Li atom occupying an Mo site in amorphous MoN, average over sites | PBEsol on r2SCAN geometries (remark: not checked against measurements; a learned potential made the glass; only 1 site gave a value; sites were chosen for an easy hop of the host's atom) | E$_{bind}$ to an adjacent Mo vacancy (> 0 for attraction): 0.06 eV
ferroelectric LiTaO$_3$, Br incorporated on the O sublattice (Br$_{O}$) | DFT-HSE06 (remark: an unsure finite-size correction; the host's gap is unsure; this method missed its lab check) | (5+/3+) defect level above the top of the valence band: 1.29 eV | (5+/3+) defect level below the bottom of the conduction band: 4.14 eV
HF/β-Si$_3$N$_4$(0001) (adsorbed amount 4.0 nm⁻², surface groups before adsorption: 6.0 F/nm² and 6.0 NH/nm²), reaction HF(g) → HF(surface, split or whole), surface area of 1.50 nm² per cell | HSE06//r2SCAN+rVV10 (remark: not checked against measurements; a rebuilt layer, which a real surface needn't reach) | ΔE$_r$ averaged over the coverage interval starting at 2.7 nm⁻² and ending at this coverage: -0.87 eV
a 4-atom Ni cluster on θ-TaN(0001), with a full layer of NH in the places of the next N, lowest form found, unreacted with the surface | DFT-PBEsol (remark: the same calculation in r2SCAN+rVV10 missed its lab check; rests on an intact structure that is metastable against reacting with the surface; the flat form may be barely stable, or a saddle; an idealized termination) | energy to remove one atom from the cluster as an isolated adatom: -0.53 eV
zinc-blende GaAs (space group F-43m), Si incorporated on the Ga sublattice paired with Be incorporated on the Ga sublattice (Si$_{Ga}$–Be$_{Ga}$), charge 0, atom: As with 1 Be at 2.34 Å, 1 Si at 2.39 Å and 2 Ga at 2.48 Å, 2.3 Å from the defect | HSE06 ΔSCF on r2SCAN geometries (remark: such values missed their lab check; one k-point can split like atoms by about 0.3 eV) | E$_B$(As 3d) − E$_B$(As 3d, perfect crystal): 0.17 eV
GaAl3P4 (space group P-43m), Cd on Ga's site, an ordered alloy | r2SCAN with HSE06 band edges (remark: this method missed its lab check) | maximum stable charge state, q$_{max}$: 1 e | minimum stable charge state: -1 e
Ge monovacancy in the vicinity of the Si$_{0.5}$Ge$_{0.5}$(001)/SiO$_2$ interface with Si$_{0.5}$Ge$_{0.5}$ epitaxially strained to Si, 4.9 Å into Si$_{0.5}$Ge$_{0.5}$ from interface no. 2, site having 2 Ge and 2 Si atoms as bonding partners | TASK (remark: one site in one model; shallow levels aren't counted; a nearby site is lower; a lower state of another sort isn't counted; the defect moves or rebonds away from this site) | lowest-energy charge state with the Fermi level at the Si$_{0.5}$Ge$_{0.5}$ valence band edge: 0.00 e | stable charge state at the CBM of Si$_{0.5}$Ge$_{0.5}$: -2 e
AlHCl2(a) → AlCl2(a) + H(a) on RuAl(110)-Al/Ru | harmonic transition-state theory on r2SCAN+rVV10//rev-vdW-DF2 (remark: the same calculation in rev-vdW-DF2 missed its lab check on barriers; the slab's lower magnetic state isn't used) | log10 of the forward rate constant in s⁻¹ at 200 °C: 12.7 | log10 of the forward rate constant in s⁻¹ at 300 °C: 12.8 | log10 of the forward rate constant in s⁻¹ at 400 °C: 12.9 | log10 of the fraction of gas-phase collisions with the surface that lead to reaction at 300 °C: 0.0
orthorhombic ScPtGa (space group Pnma) | PBEsol + Boltzmann transport (remark: the same calculation in r2SCAN missed its lab check) | electron mean free path in the a direction at 295 K, as the ρλ product over the electron-phonon resistivity: 4.01 nm | electron mean free path λ along b at 295 K, from the ρλ product and the phonon-limited resistivity: 4.88 nm | λ$_c$ at 295 K, electron mean free path from (ρλ)_c/ρ$_{ph}$,c: 5.34 nm | current-weighted electron mean free path along the a axis at 295 K: 4.65 nm | current-weighted electron mean free path along the b axis at 295 K: 5.34 nm | current-weighted electron mean free path along the c axis at 295 K: 6.09 nm
As dangling bond (back-bonded to two Ga and one In) near the Al$_2$O$_3$/In$_{0.5}$Ga$_{0.5}$As(110) interface, 1.0 Å into the In0.5Ga0.5As from interface 1, the upper (110) face of In0.5Ga0.5As against Al2O3, total charge +1, reaction: As-H + H on an anion → bare As + H2 | DFT-r2SCAN (remark: one path at one site in one model; the atom ends bonded to another, not bare; may include a change elsewhere in the stack; only H's modes are counted; not checked against measurements) | ΔZPE of the forward barrier for H: -0.153 eV | zero-point energy of the transition state minus that of the reactant state, with deuterium: -0.109 eV | ΔZPE of the reverse barrier with hydrogen: -0.054 eV | zero-point vibrational energy correction to the reverse activation barrier, deuterium isotope: -0.038 eV | zero-point energy correction to the reaction energy, with hydrogen: -0.100 eV | reaction-energy shift from zero-point motion for ²H: -0.071 eV
Ir(100) + 13.6 Br/nm² (adsorbed on the bare surface), surface area of 1.18 nm² per cell | rev-vdW-DF2//r2SCAN+rVV10 (remark: a rebuilt layer, which a real surface needn't reach; r2SCAN+rVV10 missed its lab check on level shifts) | Φ: 5.95 eV | work function change upon surface modification: 0.15 eV
Nb (space group Im-3m), free-standing 0.7 nm thick (110) film, 3 atomic layers, with 6.4 O atoms/nm² adsorbed in an ordered layer on the top face | RPBE on rescaled r2SCAN geometries | Fermi-level DOS normalized per conductor atom: 1.50 states/(eV atom)
4H-SiC, Si-on-C antisite defect paired with Mg incorporated on the Si sublattice (Si$_{C}$–Mg$_{Si}$), h site of Si, k site of C, net magnetization 2 μB in the +2 charge state and 1 μB in the +1 charge state, +2 charge state in a metastable structure | HISS (remark: it has rearranged away from the named sites; one charge is never the lowest (negative U); such barriers missed their lab check, and real ones can be far lower) | Marcus barrier for electron capture in charge state +2: 1.05 eV | classical barrier to hole trapping by the defect in charge state +1, from configuration-coordinate curves: 0.11 eV | Marcus barrier height for hole trapping at the defect with charge +1: 0.03 eV
a bilayer of GaSe-type GaInTe2 (Te-Ga-In-Te from the bottom) in AbbA BaaB stacking, sites lettered from the bottom, anions in capitals | rev-vdW-DF2 (remark: not checked against measurements) | potential step (top vacuum minus bottom vacuum): -168.2 mV | wavenumber of the rigid-layer shear mode: 11.4 1/cm | rigid-layer breathing mode frequency: 21.4 1/cm
free-standing Hf$_{0.5}$Zr$_{0.5}$O$_2$ slab (parent phase: antipolar orthorhombic Pbca, orientation: (011), cation layers: 8), 10.0 x 5.2 x 5.1 Å reference cell for hkl, interleaved Hf and Zr planes, top and bottom surfaces each with 6 H$_2$O adsorbed per 73 Å² cell | LDA on r2SCAN+rVV10 geometries (remark: not checked against measurements; some molecules are loosely bound and turn easily; sensitive to the arrangement of H) | magnitude of the vacuum potential step across the slab: 0.14 eV
amorphous Ga-Zn mixed oxide with a molar Ga-to-Zn ratio of 1:2, O atom (bonded to 1 Ga and 2 Zn; 2.69 Å from the defect) at an O vacancy holding one H (charge -1; as H on metal; the missing O was bonded to 1 Ga and 3 Zn; nearest metals Ga at 1.7 Å, Zn at 1.9 Å, Zn at 2.1 Å, Zn at 2.3 Å and Ga at 3.5 Å) | DFT-r2SCAN (remark: not checked against measurements; a learned potential made the glass; metals trap two of the electrons, and in HSE06 such forms are almost never as stable as charge +1; without the cell's charged background, about 0.2 eV higher per unit of positive charge; with the core hole its sign may differ) | O 1s binding energy shift without final-state effects, relative to the O average in the defect-free film: -0.34 eV | change in the atom's initial-state O 1s binding energy on introducing the defect: -0.30 eV
cubic C (space group Fd-3m), O at a substitutional site paired with Al at a substitutional site (O$_{C}$–Al$_{C}$), charge 0, spin 1/2, about Cs symmetry, nucleus: C with 4 C at 1.53 to 1.54 Å, 3.7 Å from the atom with the most spin, mean of 2 alike | r2SCAN on HSE06 geometries (remark: in a test radical the isotropic part was over 25% off the all-electron value) | isotropic HFCC for ¹³C: 12.7 MHz | ¹³C anisotropic hyperfine parameter b (A∥ = a + 2b): 1.58 MHz
crystalline SiO$_2$ in the α-cristobalite form, (101) face, with 4.9 F atoms/nm², ligand transfer F* + CH3COOH → CH3COO* + HF, which hands CH3COO to a top Si atom (originally bonded to 3 O and 1 F), surface area of 1.63 nm² per cell | ωB97M-V//r2SCAN+rVV10 (remark: r2SCAN+rVV10 missed its lab check on barriers) | forward activation barrier starting from the adsorbed reactant: 1.04 eV | energy of the transition state relative to the isolated reactants: 0.50 eV | barrier for the reverse step, starting from the adsorbed products: 0.57 eV | overall activation energy with desorption included, taken as the largest climb from any state to a later one: 1.04 eV
gaseous SiMe3(SH), name: trimethyl(sulfanyl)silane | binary-encounter-Bethe (BEB) theory on G0W0 levels//ωB97X-D3(BJ) (remark: not checked against measurements) | Maxwellian-averaged ionization rate coefficient at an electron temperature of 2 eV: 4.5e-16 m³/s | Maxwellian-averaged ionization rate coefficient at an electron temperature of 3 eV: 3.7e-15 m³/s | Maxwellian-averaged ionization rate coefficient at an electron temperature of 5 eV: 2.5e-14 m³/s | Maxwellian-averaged ionization rate coefficient at an electron temperature of 10 eV: 1.3e-13 m³/s
TiAl (space group P4/mmm), free-standing 1.14 nm diameter [110] nanowire, indices of the four-atom cell, 18 atoms per repeat, as Al9Ti9, 300 K, current along the wire | RPBE on rescaled r2SCAN geometries (remark: not checked against measurements) | ballistic conductance G$_b$: 6.61 G₀ | area-normalized ballistic conductance: 0.487 ×10¹⁵ S/m² | ballistic conductance per area normalized to the bulk value: 0.578 | conductivity relative to bulk at the same constant relaxation time: 0.400 | G↑/(G↑ + G↓) in the ballistic limit (↑ = majority spin): 55 %
added Rh atom in a-Y$_2$Si$_2$O$_7$, in charge state +1, E$_F$ = (E$_{VBM}$ + E$_{CBM}$)/2, averaged over the most favourable site per cell | DFT-r2SCAN (remark: not checked against measurements; a learned potential made the glass) | insertion energy relative to bulk Rh: 2.41 eV | dissolution energy with respect to a free Rh atom: -3.00 eV
MFM capacitor at 0 V (ferroelectric: tetragonal P4mm PbZr$_{0.5}$Ti$_{0.5}$O$_3$ (001), both electrodes: Au (001)), 16 cation planes thick, ending in (Zr,Ti)O2 below and PbO above, ordered alloy, fcc Au strained to fit the film, abrupt single-domain model | RPBE on r2SCAN+rVV10 geometries (remark: not checked against measurements; sensitive to the k-mesh; such voltages were far off in lab checks, mostly with the wrong sign) | internal bias voltage at zero displacement field (top minus bottom electron barrier height): 0.32 V
pristine CoSi$_2$(111) terminated by a complete Si–Co–Si triple layer, I atom (bonded to Si, and to Co of the surface) of intact adsorbed SiI4, adsorbed at an areal density of 0.91/nm² | RPBE ΔSCF on r2SCAN+rVV10 geometries (remark: not checked against measurements; at best metastable, as a reacted form is lower) | I 3d5/2 BE shift (after adding the work function of the surface without adsorbates, reference: I attached to Si in SiI$_4$ vapor): -1.27 eV
silicon (amorphous, hydrogenated, 10 at.% H, cell formula H$_{12}$Si$_{108}$), one Kr atom, at one cell's bottleneck, in a ring of 11 Si atoms, centred 1.74 Å from the nearest atom of the undisturbed glass, closest contact Kr to H 2.46 Å, at the transition state | r2SCAN+rVV10 (remark: a learned potential made the glass; bonds of the glass change) | highest harmonic frequency from the guest-only partial Hessian: 180 1/cm | guest harm. vib. freq. (2nd highest, glass fixed): 140 1/cm